DFT results

According to r²SCAN, GdScS3 (space group Pnma) has a heat of formation of -2.29 eV/atom.

According to r2SCAN+rVV10, Ga3GeSbAs2 (space group Imm2) has a Young's modulus (Y) of 108 GPa.

According to r2SCAN+rVV10, the (011) surface of Rb3CuO2F2 (space group Pmma) has a surface energy per unit area of 0.21 J/m^2.

At the PBEsol+U level, K5MnZrNbO5F6 (space group P-421m) shows an ε_∞ of 3.14, a min. optical phonon freq. of 36 cm-1, a highest Γ-point phonon frequency including LO–TO splitting of 849 cm-1, a maximum principal refractive index n_max of 1.85 and a largest principal Born effective charge of Zr of 7.58 e.